First-principles data

With PBEsol, with independent particles, we obtain for Sc2CoGeSi (C2/m) (gap: HSE06, wavelength: 365, period: 100, width: 30, height: 150) a film's refractive index n at 365 nm of 2.52 and a film's extinction coefficient k at 365 nm of 2.20.
With r2SCAN, with independent particles, we obtain for niobium(IV) telluride (NbTe2) (P6_3mc) (gap: HSE06, wavelength: 365, period: 100, width: 30, height: 300) a film's refractive index n at 365 nm of 3.96 and a film's extinction coefficient k at 365 nm of 2.06.
Calculations on NbMoTe4 (P-6m2) (gap: HSE06, wavelength: 365, period: 100, width: 30, height: 150) with r2SCAN, with independent particles yield a film's refractive index n at 365 nm of 3.73 and a film's extinction coefficient k at 365 nm of 1.89.
With r2SCAN, with independent particles, we obtain for YV3Co3Sn6 (P6mm) (gap: HSE06, wavelength: 365, period: 100, width: 30, height: 150) a film's refractive index n at 365 nm of 3.31 and a film's extinction coefficient k at 365 nm of 2.57.
With r2SCAN with the gap of VASP's r2SCAN, with independent particles, we obtain for Ba2Ir3O8 (C2/m) (gap: own, wavelength: 365, period: 100, width: 30, height: 150) a film's refractive index n at 365 nm of 2.49 and a film's extinction coefficient k at 365 nm of 0.57.
With r2SCAN+rVV10, with independent particles, we obtain for Ge2Te3 (P-1) (gap: own, wavelength: 365, period: 100, width: 30, height: 150) a film's refractive index n at 365 nm of 3.12 and a film's extinction coefficient k at 365 nm of 1.67.
Calculations on FeVMoO7 (P-1) (gap: own, wavelength: 365, period: 100, width: 30, height: 150) with r2SCAN+U, with independent particles yield a film's refractive index n at 365 nm of 2.79 and a film's extinction coefficient k at 365 nm of 0.50.
Calculations on ordered MoAs1.5P0.5 (Cm) (gap: HSE06, wavelength: 365, period: 100, width: 30, height: 150) with PBEsol, with independent particles yield a film's refractive index n at 365 nm of 4.47 and a film's extinction coefficient k at 365 nm of 2.84.
With r2SCAN, with independent particles, we obtain for Nd6IrO12 (R-3) (gap: own, wavelength: 365, period: 100, width: 30, height: 150) a film's refractive index n at 365 nm of 1.93 and a film's extinction coefficient k at 365 nm of 0.11.
Calculations on Na2PtTe2 (Cmc2_1) (gap: own, wavelength: 365, period: 100, width: 30, height: 150) with r2SCAN+rVV10, with independent particles yield a film's refractive index n at 365 nm of 2.53 and a film's extinction coefficient k at 365 nm of 1.53.
With r2SCAN, with independent particles, we obtain for NaCa2OsO6 (P2_1) (gap: HSE06, wavelength: 365, period: 100, width: 30, height: 150) a film's refractive index n at 365 nm of 1.83 and a film's extinction coefficient k at 365 nm of 1.77.
With r2SCAN, with independent particles, we obtain for HoFe2Al (R-3m) (gap: HSE06, wavelength: 365, period: 100, width: 30, height: 150) a film's refractive index n at 365 nm of 1.91 and a film's extinction coefficient k at 365 nm of 2.48.
With r2SCAN+D4, with independent particles, we obtain for ordered BiTe0.5S2.5 (Cmcm) (gap: own, wavelength: 365, period: 100, width: 30, height: 150) a film's refractive index n at 365 nm of 2.88 and a film's extinction coefficient k at 365 nm of 2.12.
Calculations on TaSiAs (P4/nmm) (gap: HSE06, wavelength: 365, period: 100, width: 30, height: 150) with PBEsol, with independent particles yield a film's refractive index n at 365 nm of 3.70 and a film's extinction coefficient k at 365 nm of 3.17.
Calculations on Tm6CoBi2 (P-62m) (gap: HSE06, wavelength: 365, period: 100, width: 30, height: 150) with PBEsol, with independent particles yield a film's refractive index n at 365 nm of 2.60 and a film's extinction coefficient k at 365 nm of 2.54.
With PBEsol, with independent particles, we obtain for TiCuSiAs (P4/nmm) (gap: HSE06, wavelength: 365, period: 100, width: 30, height: 150) a film's refractive index n at 365 nm of 3.06 and a film's extinction coefficient k at 365 nm of 2.83.
With r2SCAN, with independent particles, we obtain for Cu2GeTeS2 (Imm2) (gap: own, wavelength: 365, period: 100, width: 30, height: 150) a film's refractive index n at 365 nm of 3.00 and a film's extinction coefficient k at 365 nm of 1.53.
With r2SCAN+rVV10 with the gap of G0W0@r2SCAN, with independent particles, we obtain for Mg2Si (Fm-3m) (gap: G0W0, wavelength: 365, period: 100, width: 30, height: 150) a film's refractive index n at 365 nm of 4.98 and a film's extinction coefficient k at 365 nm of 4.84.
With r2SCAN with the gap of VASP's G0W0@r2SCAN, with independent particles, we obtain for BaLaMgRuO6 (I-4) (gap: G0W0, wavelength: 365, period: 100, width: 30, height: 150) a film's refractive index n at 365 nm of 2.68 and a film's extinction coefficient k at 365 nm of 0.25.
With r2SCAN+U, with independent particles, we obtain for NiWO4 (P2/c) (gap: own, wavelength: 365, period: 100, width: 30, height: 150) a film's refractive index n at 365 nm of 3.02 and a film's extinction coefficient k at 365 nm of 0.17.
Calculations on Ni5O6 (C2/m) (gap: own, wavelength: 365, period: 100, width: 30, height: 150) with r2SCAN, with independent particles yield a film's refractive index n at 365 nm of 2.29 and a film's extinction coefficient k at 365 nm of 1.69.
Calculations on Zn2Fe3CrO8 (R-3m) (gap: G0W0, wavelength: 365, period: 100, width: 30, height: 150) with r2SCAN+U with the gap of VASP's G0W0@r2SCAN, with independent particles yield a film's refractive index n at 365 nm of 2.51 and a film's extinction coefficient k at 365 nm of 0.27.